Computed values

DFT-r2SCAN run on tetragonal IrCoMn₂ in I-4m2 finished: PDOS(E_F) of manganese 3d orbitals per eV per atom of Mn = 0.39, PDOS(E_F) of cobalt 3d orbitals per eV per atom of Co = 0.77, PDOS(E_F) of iridium 5d orbitals per eV per atom of Ir = 0.55
DFT-r2SCAN run on Au8Sn2Bi in C2/m finished: PDOS(E_F) of gold 5d orbitals per eV per atom of Au = 0.097, PDOS(E_F) of tin 5s orbitals per eV per atom of Sn = 0.12, PDOS(E_F) of tin 5p orbitals per eV per atom of Sn = 0.42, PDOS(E_F) of bismuth 6s orbitals per eV per atom of Bi = 0.023, PDOS(E_F) of bismuth 6p orbitals per eV per atom of Bi = 0.91
DFT-r2SCAN run on monoclinic ULi₂SeS₂ in C2/m finished: PDOS(E_F) of uranium 6d orbitals per eV per atom of U = 0.043, PDOS(E_F) of uranium 5f orbitals per eV per atom of U = 0.54, PDOS(E_F) of selenium 4p orbitals per eV per atom of Se = 0.028, PDOS(E_F) of sulfur 3p orbitals per eV per atom of S = 0.020
DFT-r2SCAN run on Ni5SbAs in P4/mmm finished: PDOS(E_F) of nickel 3d orbitals per eV per atom of Ni = 0.82, PDOS(E_F) of antimony 5s orbitals per eV per atom of Sb = 0.042, PDOS(E_F) of antimony 5p orbitals per eV per atom of Sb = 0.51, PDOS(E_F) of arsenic 4s orbitals per eV per atom of As = 0.065, PDOS(E_F) of arsenic 4p orbitals per eV per atom of As = 0.36
DFT-r2SCAN run on trigonal Ga₃Rh₂ in P-3m1 finished: PDOS(E_F) of rhodium 4d orbitals per eV per atom of Rh = 0.73, PDOS(E_F) of gallium 4s orbitals per eV per atom of Ga = 0.055, PDOS(E_F) of gallium 4p orbitals per eV per atom of Ga = 0.36
DFT-r2SCAN run on Tb3Cu4Sn4 in Immm finished: PDOS(E_F) of terbium 5d orbitals per eV per atom of Tb = 0.33, PDOS(E_F) of copper 3d orbitals per eV per atom of Cu = 0.063, PDOS(E_F) of tin 5s orbitals per eV per atom of Sn = 0.011, PDOS(E_F) of tin 5p orbitals per eV per atom of Sn = 0.17
DFT-r2SCAN run on cubic CuFeZr₂ in Fm-3m finished: PDOS(E_F) of zirconium 4d orbitals per eV per atom of Zr = 0.76, PDOS(E_F) of iron 3d orbitals per eV per atom of Fe = 0.60, PDOS(E_F) of copper 3d orbitals per eV per atom of Cu = 0.16
r²SCAN+rVV10 run on trigonal Gd₂PCl₂ in P-3m1 finished: PDOS(E_F) of gadolinium 5d orbitals per eV per atom of Gd = 0.59, PDOS(E_F) of gadolinium 4f orbitals per eV per atom of Gd = 0.092, PDOS(E_F) of phosphorus 3p orbitals per eV per atom of P = 0.055, PDOS(E_F) of chlorine 3p orbitals per eV per atom of Cl = 0.042
DFT-r2SCAN run on orthorhombic GaRhRuY₂ in Imm2 finished: PDOS(E_F) of yttrium 4d orbitals per eV per atom of Y = 0.45, PDOS(E_F) of ruthenium 4d orbitals per eV per atom of Ru = 0.61, PDOS(E_F) of rhodium 4d orbitals per eV per atom of Rh = 0.32, PDOS(E_F) of gallium 4s orbitals per eV per atom of Ga = 0.038, PDOS(E_F) of gallium 4p orbitals per eV per atom of Ga = 0.39
DFT-r2SCAN run on orthorhombic Al₃Au₃Sr in Pmmn finished: PDOS(E_F) of strontium 4d orbitals per eV per atom of Sr = 0.33, PDOS(E_F) of gold 5d orbitals per eV per atom of Au = 0.067, PDOS(E_F) of aluminum 3p orbitals per eV per atom of Al = 0.31
DFT-r2SCAN run on tetragonal Al₂GaZnSr in I4mm finished: PDOS(E_F) of strontium 4d orbitals per eV per atom of Sr = 0.32, PDOS(E_F) of zinc 3d orbitals per eV per atom of Zn = 0.010, PDOS(E_F) of gallium 4s orbitals per eV per atom of Ga = 0.007, PDOS(E_F) of gallium 4p orbitals per eV per atom of Ga = 0.19, PDOS(E_F) of aluminum 3p orbitals per eV per atom of Al = 0.21
DFT-r2SCAN run on hexagonal Sn₃Nb₂Hf₃ in P6₃/mcm finished: PDOS(E_F) of hafnium 5d orbitals per eV per atom of Hf = 0.89, PDOS(E_F) of niobium 4d orbitals per eV per atom of Nb = 1.01, PDOS(E_F) of tin 5s orbitals per eV per atom of Sn = 0.015, PDOS(E_F) of tin 5p orbitals per eV per atom of Sn = 0.067